Simulation summary

At the PBE+D3(BJ) level, ordered W₀.₂₅Mo₀.₇₅S₁.₂₅Se₀.₇₅ (Pm) shows a lattice parameter along the a axis of 5.533 angstrom, a cell length b of 3.199 angstrom, a length of lattice vector c of 12.41 angstrom, a ρ_calc of 6.570 g/cm³, an average nearest-neighbor distance ⟨dNN⟩ of 2.430 angstrom and a lattice angle β of the conventional cell of 90.44 °.
According to GGA-PBE, Ga_{Ti} (site 1 of 2) in LaTi₂TaO₈ (I4̄m2) (1 out of 6) has a lattice parameter along the a axis of 7.055 angstrom, a length of lattice vector c of 6.441 angstrom, an average distance from the dopant site to its 4 nearest neighbors of 1.883 angstrom and a per-atom volume change ΔV/V0 of -0.316 %.